Simulation summary

Formula & Case & Theory & Remark & Result \\
\hline
bare monoclinic HfO2(-111) & C atom (in C2H6N; bonded to 3 H and N; C-N 1.46 Å) of reacted SiMe2(NMe2)2 (split into C4H12NSi (on Hf and O) and C2H6N (on Hf)), coverage 0.76 per nm² & r²SCAN ΔSCF on r²SCAN+rVV10 geometries & not checked against measurements; other products may be lower & C 1s binding energy shift relative to C bonded to 3 H and one N in gas-phase SiMe2(NMe2)2 -0.85 eV; ΔBE_initial(C 1s) vs. C bonded to 3 H and N in SiMe2(NMe2)2(g) 0.38 eV; C 1s core-level shift due to final-state relaxation (reference: carbon attached to 3 H and one N in an isolated SiMe2(NMe2)2 molecule) -1.23 eV \\
ionizing collision of an electron with a free GaFI molecule producing GaI + F⁺ + 2e & - & ωB97M-V//ωB97X-D3(BJ) & not checked against measurements & reaction threshold energy from thermochemistry at 0 K 20.66 eV \\
gaseous P(O)H & name: hydridooxophosphorus & ωB97X-D3(BJ) & - & Hirshfeld charge of the phosphorus atom 0.35 e; Hirshfeld charge of the oxygen atom -0.32 e; Hirshfeld charge of the hydrogen atom -0.03 e \\
a free-standing (111) film of 8 cation layers cut from polar orthorhombic (Pca21) Hf0.5Zr0.5O2 & polar axis c, Hf and Zr in alternate planes, with 4 H2O taken up on each face per 45 Å² cell & r²SCAN+rVV10 & not checked against measurements & average bond length d$_{avg}$ in cation layer 1 counted from the face on the positive side of the polarization 2.125 Å; average bond length d$_{avg}$ in cation layer 2 counted from the face on the positive side of the polarization 2.129 Å; average bond length d$_{avg}$ in cation layer 3 counted from the face on the positive side of the polarization 2.130 Å; average bond length d$_{avg}$ in cation layer 4 counted from the face on the positive side of the polarization 2.131 Å; average bond length d$_{avg}$ in cation layer 5 counted from the face on the positive side of the polarization 2.131 Å; average bond length d$_{avg}$ in cation layer 6 counted from the face on the positive side of the polarization 2.131 Å \\
O-vacancy defect in a-In-Ga-Zn-O of metal composition In:Ga:Zn = 4:2:3 (atomic) & mean over O sites with In2Ga1Zn1 coordination & DFT (r2SCAN) & a learned potential made the glass; not checked against measurements & energy relative to the mean O site, charge state +2 -0.12 eV \\
bare Rh(111) & Cl atom (bonded to 3 Rh of the surface; one of 2 alike) of reacted Si2Cl6 (split into 2 × Cl2Si (on Rh) and 2 × Cl (on Rh)), coverage 1.01 per nm² & RPBE ΔSCF on r²SCAN+rVV10 geometries & not checked against measurements; other products may be lower & ΔE$_{B}$(Cl 2p3/2) relative to Si-bonded Cl in Si$_{2}$Cl$_{6}$ gas with the surface's pre-adsorption work function added -2.82 eV \\
F_O in amorphous In-Ga-Zn-O (In:Ga:Zn = 2:1:1) & O site with Ga, Zn and In neighbors at 1.84, 1.86 and 2.14 Å in the pristine host, Fermi level at the CBM, relative to ½F$_{2}$ and ½O$_{2}$ & HSE06 (relaxed in HSE06) & a learned potential made the glass; not checked against measurements; one site in one model; includes a lasting rearrangement of the glass & E$_{f}$ (q = +1) -1.25 eV; E$_{f}$ (q = -1) 0.48 eV \\
the gas-phase reaction VCl3Br → VCl3 + Br & - & ωB97M-V//PBE0-D3(BJ) & unsure, as CCSD(T) disagrees & reaction enthalpy for bond cleavage at 298 K 201.2 kJ/mol; reaction Gibbs energy, Δ$_{r}$G, at T = 298 K and p = 1 bar 162 kJ/mol; reaction Gibbs energy, Δ$_{r}$G, at T = 500 K and p = 1 bar 135 kJ/mol; reaction Gibbs energy, Δ$_{r}$G, at T = 700 K and p = 1 bar 108 kJ/mol \\